A C atom (in C4H10GaO3; bonded to 2 H, C and Ga) of the adsorbed product of the step O-GaEt2* + O3 → O-GaEt(OOOEt)* (earlier: GaEt3 binds at O-H and loses Et as C2H6) on (101) surface of α-cristobalite SiO2 with a single-silanol density of 4.9 nm⁻² (adsorption density 0.61 nm⁻²) was studied in HSE06 ΔSCF on r2SCAN+rVV10 geometries (remark: its lab check passed, but had no case like this; the product may have lower forms), where its C 1s core ionization energy (relative to the vacuum level of the surface with no adsorbate, calibrated using one experimental peak) equals 289.87 eV.
A Ga atom (bonded to 5 O; 3.97 Å from the defect) at interstitial H (charge -1; as H on metal; nearest metals Ga at 1.5 Å, Ga at 2.6 Å, Ga at 3.4 Å, Ga at 3.4 Å and Ga at 3.5 Å) in Ga2O3 in the amorphous state was studied in LAK on r2SCAN geometries (remark: such values missed their lab check; a learned potential made the glass; usually not the lowest form at this charge; the sign means little, as η is near 1), where its C_Q(⁷¹Ga) equals 6.6 MHz.
A W_Hf-O_i pair in HZO (Pc) (polar orthorhombic phase, Hf and Zr in alternate (001) planes, charge +1, spin 1/2, about C1 symmetry, nucleus: O with 1 W at 1.91 Å, 1 O at 1.97 Å, 1 Hf at 2.18 Å and 1 Zr at 2.46 Å, part of the defect, 1.97 Å from the atom with the most spin) was studied in r2SCAN on HSE06 geometries (remark: this charge is never the stable one; the sign means little, as η is near 1), where its ¹⁷O C_Q equals 4.05 MHz.
Within PBEsol (partly with r2SCAN force constants) + T-matrix and Boltzmann transport, a Fe_i center in beta-silicon nitride (P6_3/m) (neutral charge state, spin moment 2 μ_B, defect density 1×10²⁰ cm⁻³, orientationally averaged) (remark: the same calculation in r2SCAN missed its lab check; leaves out scattering by the defect's spin or reorientation; may not be converged in the phonon mesh; this method makes the pure crystal's conductivity far too high; a defect's relative effect may be much too large; rough, as an atom is too loosely held to be harmonic) is found to have a relative decrease in lattice thermal conductivity κ_L at 300 K of 41 %.
Within rev-vdW-DF2, Rh(CO)2_ad on the RhAl(110) facet terminated by both Al and Rh and already bearing Al(CH3) at a surface density of 5.9 nm⁻² (supercell area of 1.01 nm²) (remark: this method missed its lab check on clean surfaces) is found to have a formation energy relative to Rh(s), CH4(g), H2O(g) and H2(g) of 2.18 eV and a coverage-induced change in adsorption energy from the clean surface (positive if weaker) of -0.05 eV.
A Sc_Hf center in baddeleyite-type hafnia (charge +1, spin 1, about C1 symmetry, nucleus: O with 1 Sc at 2.16 Å and 2 Hf at 2.16 to 2.23 Å, with the most spin) was studied in DFT-HSE06 (remark: a lower, rearranged state exists), where its ¹⁷O HFC principal value A_ii (lowest in magnitude) equals 38.4 MHz, its intermediate-magnitude principal value of the ¹⁷O hyperfine tensor equals 38.6 MHz, its ¹⁷O principal hyperfine coupling constant (largest in magnitude) equals -145 MHz and its core-polarisation term of the isotropic ¹⁷O HFCC equals 51.7 MHz.
An O vacancy holding one H (charge -1; with two electrons trapped on metals) in a-InGaZnO (In:Ga:Zn = 4:2:3) was studied in DFT-r2SCAN (remark: not checked against measurements; a learned potential made the glass; without the cell's charged background, about 0.2 eV higher per unit of positive charge; with the core hole its sign may differ; most sites may ionize in a larger cell; some sites include a lasting rearrangement of the glass; most sites are probably less stable than at charge +1), where its mean of 23 per-site averages of the initial-state O 1s XPS binding energy shift for oxygen within 4 Å of the defect, with respect to the same atoms in its absence equals -0.05 eV, its initial-state O 1s BE shift (avg. over O within 4 Å of the defect vs. same atoms without it, min. of 23 sites) equals -0.15 eV and its ΔBE(O 1s) (initial state, with defect minus without for the same atoms, mean over O at r ≤ 4 Å from the defect, max over 23 sites) equals 0.13 eV.
Within collision-limit rate theory on ωB97M-V//ωB97X-D3(BJ), the protolytic elimination of HCl from YCl3 + HI to form YCl2I in the gas phase (remark: this method missed its lab check on rates; no saddle was found, and the real rate may be far lower) is found to have a log₁₀ of an upper limit to the reaction efficiency per collision at 100 °C in the high-pressure limit of -0.9, a log₁₀ of an upper limit to the reaction efficiency per collision at 200 °C in the high-pressure limit of -0.7, a log₁₀ of an upper limit to the reaction efficiency per collision at 300 °C in the high-pressure limit of -0.6 and a log₁₀ of an upper limit to the reaction efficiency per collision at 400 °C in the high-pressure limit of -0.5.
Within a mean-field microkinetic model on optB88-vdW//rev-vdW-DF2 (worse than guessing on published processes), thermal ALD of Ru on Ru(10-11) cycling Ru(dmpd)2 (step 1), O2 (step 2) and H2 (step 3) (doses: 10 Pa for 2 s then 100 Pa for 10 s then 100 Pa for 10 s, with 5 s purges, dmpd: 2,4-dimethylpentadienyl) (remark: this model missed its lab check; the model has no sink for the precursor's carbon, so any that stays limits growth; saturation is unsure, as dense layers rebuild the surface; self-limited growth; the cycles swing, perhaps falsely, and their mean is taken) is found to have a net growth per cycle of ruthenium at a deposition temperature of 100 °C of 1.1 atoms/nm².
Within DD-r2SCAN, a Mg_Si-C_i pair in 4H-silicon carbide (P6_3mc) (most stable configuration of each charge state) (remark: not checked against measurements) is found to have a lowest principal value of the defect elastic dipole, q = -1, Fermi energy at the valence-band maximum (expansion positive) of 15.1 eV, a middle eigenvalue of the elastic dipole tensor, charge state -1, E_F at the valence band maximum (positive for lattice expansion) of 23.4 eV and a largest principal value of the elastic dipole tensor in charge state -1 with the Fermi level at the VBM (positive for lattice expansion) of 39.7 eV.
a-SiO2 of ordinary density, built by bond switching, containing one interstitial Co atom (charge state +3, E_F at midgap, averaged over the lowest-energy site of each cell) was studied in DFT-r2SCAN (remark: not checked against measurements; the glass is a bond-switching model; charge or spin leaves the guest in some cells), where its solution energy with bulk cobalt as the reference state equals 8.59 eV and its insertion energy relative to an isolated Co atom equals 3.96 eV.
A Cd_Al center in α-aluminum oxide (R-3c) (charge +1, spin 1, about C3 symmetry, nucleus: O with 4 Al at 1.85 to 2.00 Å, 3.81 Å from the atom with the most spin, mean of 3 alike) was studied in r2SCAN on HSE06 geometries, where its ¹⁷O C_Q equals 2.09 MHz and its net unpaired spin inside the atomic Voronoi polyhedron equals 0.039 electrons.
Within DFT-r2SCAN, a Fe_Ga-Li_i pair in gallium(III) nitride (charge 0, Cs symmetry, local vibrational mode: the 3rd highest of 6, in a phonon gap) is found to have a fraction of the mode's kinetic energy localized on the defect's Li atom of 0.59, a mode kinetic energy fraction on N at 2.00 Å from the defect's Li of 0.10, a fraction of the mode's kinetic energy on a nearby N atom of 0.08, a mode kinetic energy fraction on N at 1.88 Å from the defect Li atom (higher value of 2 such neighbors) of 0.03, a mode kinetic energy fraction on N at 1.88 Å from the defect Li atom (lower value of 2 such neighbors) of 0.03 and an angle of the mode eigenvector to the crystallographic c axis at the defect's lithium atom of 65 degrees.
The reaction GaCl3(g) + NH2* → NH(GaCl2)* + HCl(g) (exchange with a surface group; the two bonds swap partners) at a surface In atom on H-passivated InN(0001), except at the reaction site (H on 3 of every 4 surface atoms, including a neighbouring In, 1.30 nm² slab cell) was studied in r2SCAN+rVV10 (remark: not checked against measurements; the surface rearranged as it relaxed), where its binding energy before reaction (negative if bound) equals -2.31 eV.
Within transition-state theory on RPBE with r2SCAN+rVV10's prefactor, Zn/NiAl(110) (single adatom, bare surface) (remark: the same calculation in r2SCAN+rVV10 missed its lab check on barriers) is found to have a jump rate per path along the easiest diffusion direction at 25 °C of 9.3e+08 s⁻¹, a jump rate per path along the easiest diffusion direction at 100 °C of 5.3e+09 s⁻¹, a jump rate per path along the easiest diffusion direction at 250 °C of 3.9e+10 s⁻¹ and a jump rate per path along the easiest diffusion direction at 400 °C of 1.2e+11 s⁻¹.
Within harmonic transition-state theory on rev-vdW-DF2, the reaction HfH(NH2)(Cp)* → HfH(NH2)* + (Cp)* on Hf/N-terminated HfN(100) (remark: this method missed its lab check on barriers; a much lower path may exist; DFT didn't follow the whole path) is found to have a log10 k_fwd (s⁻¹) at 200 °C of -3.1, a log10 k_fwd (s⁻¹) at 300 °C of -0.2, a log10 k_fwd (s⁻¹) at 400 °C of 1.7 and a log10 of the reverse rate coefficient in s⁻¹ per surface site at 300 °C, for unit coverages of the reacting species of 6.7.